Calculated properties

Formula & Symmetry & Theory & Computed bandgap energy [eV] \\
\hline
WFeSi & Pnma, no. 62 & r²SCAN & 0.00 \\
PtGeS & R3, no. 146 & HSE & 1.59 \\
K$_{2}$Cd(N$_{3}$)$_{4}$ & I$\bar{4}$2m, no. 121 & DD-r2SCANH with spin-orbit coupling & 8.01 \\
RaThBr6 & P42/mcm & HSE & 4.93 \\
potassium hexafluoroprotactinate(V) & P$\bar{3}$1c, no. 163 & HSE & 6.91 \\
PoTeSe & R3m, no. 160 & HSE & 1.00 \\
CsSn$_{2}$O$_{3}$F$_{3}$ & F$\bar{4}$3m, no. 216 & r²SCAN & 2.85 \\
Ca$_{2}$CuFeN$_{2}$ & P4$_{2}$/mcm, no. 132 & HSE & 0.28 \\